DFT results

HfZr<sub>2</sub>S<sub>4</sub>Se<sub>2</sub> (space group P-3m1, No. 164), neutral V<sub>Se</sub> center, 63-atom supercell
functional: mTASK
remark: doubtful
net spin moment of the cell: 1.933 μB

Zr2Ni4ZnAl (space group P-3m1), (10-10) surface, 14.1 Å film
functional: LDA
density of states within about 0.2 eV of the Fermi level: 0.664 states/eV per atom

LaScCuNi<sub>3</sub> (space group P3m1, No. 156)
functional: BEEF-vdW
theoretical band gap: 0.00 eV

(11-20)-oriented Hf<sub>2</sub>WTiC<sub>4</sub> surface (space group R3m, No. 160), film 4.7 angstroms in thickness
functional: HSE
work function: 3.95 eV

(11-20)-oriented BeCdSSe surface (space group P3m1, No. 156), film 13.3 angstroms in thickness
functional: HSE
theoretical band gap: 2.45 eV

MoW<sub>3</sub>Os<sub>2</sub>Te<sub>8</sub> (space group P1, No. 1)
functional: PET-OMAD-S (machine-learned potential)
transverse speed of sound in a polycrystal: 1.626 km/s
elastic Debye temperature: 184.5 K

(110)-oriented Zr<sub>4</sub>PdAu surface (space group P4/mmm, No. 123), film 4.7 angstroms in thickness
functional: r²SCAN
surface energy: 1.76 J/m²

Cd<sub>5</sub>S<sub>3</sub>Se<sub>2</sub> (space group Immm, No. 71), neutral V<sub>S</sub> center (site 2 of 2), vs. pure elements, 30 atoms/cell
functional: LDA
remark: doubtful: it includes the strain energy of another functional's geometry
defect formation energy: 2.22 eV

LuAgTe<sub>2</sub> (space group P-3m1, No. 164)
functional: rev-vdW-DF2
energy of formation: -0.84 eV per atom

NbWS<sub>3</sub>Se (space group P2<sub>1</sub>/m, No. 11), 2D sheet, N = 2 layers
functional: r2SCAN+rVV10+SOC
work function: 5.79 eV

CrAg8 (space group I4/mmm), (001) surface, 6.1 Å film
functional: HSE
remark: doubtful
density of states within about 0.2 eV of the Fermi level: 0.311 states/eV per atom

Pd<sub>2</sub>AgCu<sub>3</sub>, (101) surface slab, parent-cubic {310} orientation, thickness of about 8 Å, with replacement of the outermost copper by lithium
functional: LDA
work function: 3.77 eV